Compound & Symmetry & System & Method & Remark & Ionization energy [eV] & experiment \\
\hline
orthorhombic Ba2YInS5(010) & Cmc21 & top layer S, then InS, from the bulk band edges & r²SCAN+rVV10 & - & 6.34 & - \\
HgBeSe2 & I-42d & (101) surface, ending in half a plane of Se over Hg, from the bulk band edges & HSE06 hybrid DFT & - & 6.54 & - \\
tetragonal TlPrMo2O8(112) & P4/nnc & top layer O, then O and O, from the bulk band edges & HSE06 hybrid DFT & 4f levels left out & 7.66 & - \\
tetragonal C12H16AgBF4N4O2(111) & P-4 & top layer N (out of CN), then 2 H (out of CH2N), half a layer of C, HF, H, C3H3, half a layer of H and CH, from the bulk band edges & HSE06 hybrid DFT & - & 7.85 & - \\
monoclinic Cd2Si2AsP3(001) & C2 & top layer half a layer of As, then Cd, from the bulk band edges & r2SCAN meta-GGA & - & 4.94 & - \\
Cu2InGaTe2Se2 & C2 & (110) surface, ending in Te over In, from the bulk band edges & HSE06 hybrid DFT & - & 5.16 & - \\
orthorhombic BaTm2S4(100) & Pnma & top layer Ba, then S, from the bulk band edges & r²SCAN+rVV10 & 4f levels left out & 4.49 & - \\
hexagonal NaBeAs(11-24) & P63/mmc & top layer NaBeAs, then NaBeAs, from the bulk band edges & r2SCAN meta-GGA & - & 4.47 & - \\
monoclinic Ca2Ge3O8(110) & C2/m & top layer O, then O and CaGe, from the bulk band edges & HSE06 hybrid DFT & - & 8.09 & - \\
trigonal Ca3Al3NbSi2O14(10-10) & P321 & top layer O, then Ca, from the bulk band edges & r2SCAN meta-GGA & - & 7.80 & - \\
Mg2ZnSb2 & P3m1 & (01-11) surface, ending in Sb over Mg, from the bulk band edges & r2SCAN meta-GGA & - & 4.61 & - \\
monoclinic Ba2VO(PO4)2(110) & C2/c & top layer O, then O and BaO, from the bulk band edges & r²SCAN+U & - & 5.10 & - \\
Sr2FeRuO6 & C2/m & (20-1) surface, ending in half a plane of Fe over SrO2, from the bulk band edges & r²SCAN+U & - & 4.01 & - \\
rhombohedral CuCoO3(01-12) & R-3 & top layer 2 O, then CuCo, from the bulk band edges & r²SCAN+U & - & 6.37 & - \\
tetragonal Ag2BeSiS4(112) & I-4 & top layer half a layer of S, then 2 S and Ag2BeSi, from the bulk band edges & HSE06 hybrid DFT & - & 7.08 & - \\
monoclinic LuRu3O9(001) & P21/m & top layer 2 O, then 2 O and Ru2O, from the bulk band edges & HSE06 hybrid DFT & - & 7.66 & - \\
tetragonal KNaPrNbO5(100) & P4/nmm & top layer 2 O, then KNaPrNbO, from the bulk band edges & r2SCAN meta-GGA & 4f levels left out & 4.35 & - \\
Ba2SnTe2Se2 & P21/m & (001) surface, ending in Ba over Te, from the bulk band edges & HSE06 hybrid DFT & - & 3.88 & - \\
tetragonal In4GeSb2Te(001) & I-42m & top layer half a layer of In, then GeTe, from the bulk band edges & HSE06 hybrid DFT & - & 4.62 & - \\
monoclinic CaBiO2F(10-1) & P21/m & top layer O, then CaBi, from the bulk band edges & HSE06 hybrid DFT & - & 5.48 & - \\
orthorhombic InAsSe3(150) & Cmc21 & top layer Se, then AsSe, from the bulk band edges & r²SCAN+rVV10 & - & 5.51 & - \\
tetragonal Ba5Sb2OSe(001) & P4/mmm & top layer Ba, then Sb, from the bulk band edges & r²SCAN+rVV10 & - & 3.16 & - \\
Ba3In4O9 & R32 & (10-11) surface, ending in 2 O over Ba, from the bulk band edges & HSE06 hybrid DFT & - & 5.76 & - \\
triclinic C10H18O4Sn2(100) & P-1 & top layer H (out of H3C2O2), then H2C (out of H3C), H, C, Sn, 2 H, H (out of H3C), H4O, C, H3C, H2C2O2 (out of H3C2O2) and C, from the bulk band edges & r²SCAN+rVV10 & - & 5.12 & - \\
orthorhombic La2BiCuS5(100) & Pnma & top layer S, then Bi, from the bulk band edges & r2SCAN meta-GGA & - & 5.12 & - \\
K3O(NO2) & I4cm & (310) surface, ending in O over half a plane of N and K, from the bulk band edges & HSE06 hybrid DFT & - & 3.17 & - \\
monoclinic Ti2VO5(132) & C2/c & top layer Ti2VO5, then Ti2VO5, from the bulk band edges & r²SCAN+U & - & 4.45 & - \\
tetragonal ordered In0.5Al0.5P(110) & I-42d & top layer P, then InAl, from the bulk band edges & r2SCAN meta-GGA & - & 5.70 & - \\
β-SrHfS3(001) & - & top layer 2 S, then S, from the bulk band edges & HSE06 hybrid DFT & - & 6.50 & - \\
tetragonal MoO(PO4) & P4/n & (001) facet, top layer O, then Mo and 4 O, from the bulk band edges & HSE06 hybrid DFT & - & 7.52 & - \\
cubic NaBa2ReO6(100) & Fm-3m & top layer NaReO4, then O, from the bulk band edges & HSE06 hybrid DFT & - & 7.70 & - \\
In2O3 & Pbcn & (100) surface, ending in O over In, from the bulk band edges & r2SCAN meta-GGA & - & 6.34 & In2O3 (Ia-3): ionisation energy = 8.15 eV \\